Calculated properties

r2SCAN+U+rVV10 and HSE06 run on monoclinic MnSO3·3H2O finished: highest infrared-active longitudinal optical mode frequency = 3518 cm-1
DFT (r2SCAN) run on Cs2Al2Sb2O7 (P-3m1) finished: u_rms of Cs along c at 298 K = 0.138 Å, root-mean-square displacement of cesium perpendicular to the c axis at 298 K = 0.116 Å, u_rms of Al along c at 298 K = 0.122 Å, root-mean-square displacement of aluminum perpendicular to the c axis at 298 K = 0.081 Å, u_rms of Sb along c at 298 K = 0.108 Å, root-mean-square displacement of antimony perpendicular to the c axis at 298 K = 0.094 Å
hybrid DFT (HSE06) run on PbC2O4 (P-1) finished: high-frequency dielectric constant = 3.39, index of refraction (n) = 1.84, birefringence = 0.204, below-gap reflectance = 0.088, electronic polarisability = 9.49 Å³ per formula unit
r2SCAN + SOC run on MgGe2O5 (P-1), hole transport finished: thermoelectric power at 300 K and a carrier density of 1e+18 cm⁻³ = 705 uV/K, thermoelectric power at 300 K and a carrier density of 1e+19 cm⁻³ = 507 uV/K, thermoelectric power at 300 K and a carrier density of 1e+20 cm⁻³ = 311 uV/K, thermoelectric power at 300 K and a carrier density of 1e+21 cm⁻³ = 130 uV/K
DFT (r2SCAN) run on ordered PtSe0.5S0.5 (P-4m2), T = 300 K finished: size of cubic forces relative to harmonic forces in per cent for classical thermal motion = 14, percent of heat-carrying phonon scattering due to four-phonon processes = 9, percentage contribution of tunneling to thermal conductivity = 0.00
r2SCAN and r2SCAN+rVV10 run on Li2C2N8·2H2O (P-1) finished: static ε_r = 3.8
DFT (r2SCAN) run on CaC4O4 (I41/amd) finished: nearest-neighbour C–C distance = 1.21 Å, minimum C–O interatomic distance = 1.26 Å, minimum Ca–O interatomic distance = 2.35 Å
DFT (r2SCAN) run on MgMo2O7 (P21) finished: calculated bandgap = 4.03 eV
DFT (r2SCAN) run on apatite-type Ba5V3O12F finished: Ba-projected mean phonon frequency = 99 cm-1, V-projected mean phonon frequency = 423 cm-1, O-projected mean phonon frequency = 401 cm-1, F-projected mean phonon frequency = 195 cm-1
r2SCAN+U run on garnet-type Sr3Cr2Ge3O12, T = 300 K finished: size of cubic forces relative to harmonic forces in per cent for classical thermal motion = 15, percent of heat-carrying phonon scattering due to four-phonon processes = 3, percentage contribution of tunneling to thermal conductivity = 11
DFT (r2SCAN) run on hexagonal NiSe (P63/mmc) finished: rms vibrational amplitude of nickel along a single axis at T = 0 K = 0.045 Å, rms vibrational amplitude of selenium along a single axis at T = 0 K = 0.040 Å
HSE06 + SOC run on TeSe3O (P1), conduction-band electrons finished: thermoelectric power at 900 K and a carrier density of 1e+18 cm⁻³ = -728 uV/K, thermoelectric power at 900 K and a carrier density of 1e+19 cm⁻³ = -530 uV/K, thermoelectric power at 900 K and a carrier density of 1e+20 cm⁻³ = -333 uV/K, thermoelectric power at 900 K and a carrier density of 1e+21 cm⁻³ = -141 uV/K
DFT (r2SCAN) run on Cu7Al (Fm-3m) finished: vib. free energy (50 K) = 33 meV/atom, vib. free energy (100 K) = 30 meV/atom, vib. free energy (200 K) = 13 meV/atom, vib. free energy (298 K) = -14 meV/atom, vib. free energy (600 K) = -141 meV/atom, vib. free energy (1000 K) = -368 meV/atom
HSE06 + SOC run on BaB12H12 (P31c), conduction-band electrons finished: thermoelectric power at 600 K and a carrier density of 1e+18 cm⁻³ = -678 uV/K, thermoelectric power at 600 K and a carrier density of 1e+19 cm⁻³ = -482 uV/K, thermoelectric power at 600 K and a carrier density of 1e+20 cm⁻³ = -297 uV/K, thermoelectric power at 600 K and a carrier density of 1e+21 cm⁻³ = -157 uV/K
r2SCAN+rVV10 run on RbEuSiS4 (P212121), at 600 K finished: a-axis κ_ph within one 100 nm crystallite = 0.47 W m⁻¹ K⁻¹, phonon thermal conductivity in the b direction inside one 100 nm grain = 0.52 W m⁻¹ K⁻¹, lattice contribution to the thermal conductivity along c within one grain of size 100 nm = 0.25 W m⁻¹ K⁻¹
r2SCAN+U+rVV10 run on CrF4 (C2/c), T = 300 K finished: size of cubic forces relative to harmonic forces in per cent for classical thermal motion = 17, percent of heat-carrying phonon scattering due to four-phonon processes = 14, percentage contribution of tunneling to thermal conductivity = 20
DFT (r2SCAN) run on ordered Zr0.75Ti0.25N (R-3m) finished: λ_ep = 0.83, Σλ_ν/λ for the three lowest phonon branches (ν = 1–3) = 26 %, superconducting transition temperature = 13 K, superconducting critical temperature T_c (anisotropic calculation) = 13 K, McMillan T_c = 14 K, Allen–Dynes T_c = 15 K
DFT (r2SCAN) run on CaZn2WN4 (Pmn21), T = 300 K finished: size of cubic forces relative to harmonic forces in per cent for classical thermal motion = 16, percent of heat-carrying phonon scattering due to four-phonon processes = 6, percentage contribution of tunneling to thermal conductivity = 3
r2SCAN + SOC run on ZrSe3 (Cmcm), conduction-band electrons (remark: The undoped crystal's own electrons and holes change the coefficient by 10 μV/K or more up to 10¹⁸ per cm³ at 600 K and up to 10¹⁹ at 900 K, and the second set's often at heavier doping and lower temperature too. Those values hang on the gap, and on giving electrons and holes the same relaxation time. r2SCAN usually makes a gap too narrow. HSE06 gives these bands a gap of 0.91 eV) finished: thermoelectric power at 600 K and a carrier density of 1e+18 cm⁻³ = -437 uV/K, thermoelectric power at 600 K and a carrier density of 1e+19 cm⁻³ = -434 uV/K, thermoelectric power at 600 K and a carrier density of 1e+20 cm⁻³ = -244 uV/K, thermoelectric power at 600 K and a carrier density of 1e+21 cm⁻³ = -88 uV/K
DFT (r2SCAN) run on Ag2AlBS4 (I-4) finished: n_o = 2.493, refractive index for polarisation parallel to the c-axis = 2.395
r2SCAN + SOC run on kesterite Ag2ZnSnS4, hole transport (remark: The undoped crystal's own electrons and holes change the coefficient by 10 μV/K or more up to 10¹⁸ per cm³ at 900 K, and the second set's often at heavier doping and lower temperature too. Those values hang on the gap, and on giving electrons and holes the same relaxation time. r2SCAN usually makes a gap too narrow. HSE06 gives these bands a gap of 1.63 eV) finished: thermoelectric power at 900 K and a carrier density of 1e+18 cm⁻³ = 600 uV/K, thermoelectric power at 900 K and a carrier density of 1e+19 cm⁻³ = 537 uV/K, thermoelectric power at 900 K and a carrier density of 1e+20 cm⁻³ = 344 uV/K, thermoelectric power at 900 K and a carrier density of 1e+21 cm⁻³ = 170 uV/K
DFT (r2SCAN) run on LaAgGa2Al4 (P4/mmm) finished: RMS Fermi speed = 0.64 ×10⁶ m/s, ω_log = 14 meV, Allen–Dynes root-mean-square phonon frequency ω_2 = 20 meV, product λ⟨ω²⟩ of electron-phonon coupling strength and mean-square phonon energy = 150 meV², phonon energy ħω where cumulative λ(ω) reaches λ/2 = 12 meV, highest phonon energy ħω_max = 41 meV
DFT (r2SCAN) run on MgGeN2 (Cm), T = 300 K finished: phonon thermal conductivity along the a axis = 58 W m⁻¹ K⁻¹, LTC along the b-axis = 80 W m⁻¹ K⁻¹, κ_lat (c axis) = 49 W m⁻¹ K⁻¹
r2SCAN+rVV10 run on ordered Hg0.5Cd0.5Se (Pmn21) (remark: without LO-TO splitting) finished: highest-frequency Γ mode without LO–TO splitting = 189 cm-1
r2SCAN + SOC run on cubic perovskite BaSnO3 finished: n_i at 900 K = 6.4e+15 cm⁻³
r2SCAN + SOC run on plattnerite (PbO2) (remark: The undoped crystal's own electrons and holes change the coefficient by 10 μV/K or more up to 10²⁰ per cm³ at 300 K, up to 10²¹ at 600 K and up to 10²¹ at 900 K, and the second set's often at heavier doping and lower temperature too. Those values, of which some even have their sign reversed, hang on the overlap, and on giving electrons and holes the same relaxation time. r2SCAN can close a real gap) finished: Seebeck coefficient at zero doping and T = 300 K = -25 uV/K, Seebeck coefficient at zero doping and T = 600 K = -21 uV/K, Seebeck coefficient at zero doping and T = 900 K = -19 uV/K
DFT (r2SCAN) run on Mg2PSe (R3m), T = 300 K finished: median mean free path (MFP) of heat-conducting phonons = 5.2 nm, median phonon group velocity (heat-carrying modes) = 2.5 km/s, median lifetime of heat-carrying phonons = 2.6 ps
DFT (r2SCAN) run on LaAuO3 (Pbcm) finished: centre of the most intense infrared absorption band = 562 cm-1, integrated molar absorption coefficient of the strongest IR band = 1111 km/mol, ΣI_IR = 3277 km/mol, highest infrared-active longitudinal optical mode frequency = 682 cm-1
hybrid DFT (HSE06) run on Pb2GdAl3O8 (Pn-3m) finished: high-frequency dielectric constant = 3.50, index of refraction (n) = 1.87, birefringence = 0.000, below-gap reflectance = 0.092, electronic polarisability = 23.1 Å³ per formula unit
r2SCAN+U run on Ni2Te3O8 (C2/c) finished: specific heat at constant volume at 298 K = 0.401 kJ/(kg K)
DFT (r2SCAN) run on CuTiO3 (P-1) finished: vib. free energy (50 K) = 68 meV/atom, vib. free energy (100 K) = 67 meV/atom, vib. free energy (200 K) = 59 meV/atom, vib. free energy (298 K) = 44 meV/atom, vib. free energy (600 K) = -38 meV/atom, vib. free energy (1000 K) = -202 meV/atom
r2SCAN + SOC run on SrSn4Te5 (Immm) (remark: The undoped crystal's own electrons and holes change the coefficient by 10 μV/K or more up to 10¹⁸ per cm³ at 600 K and up to 10¹⁹ at 900 K, and the second set's often at heavier doping and lower temperature too. Those values hang on the gap, and on giving electrons and holes the same relaxation time. r2SCAN usually makes a gap too narrow. HSE06 gives these bands a gap of 0.48 eV) finished: intrinsic S_cc(300 K) = 144 uV/K, intrinsic S_cc(600 K) = 71 uV/K, intrinsic S_cc(900 K) = 9 uV/K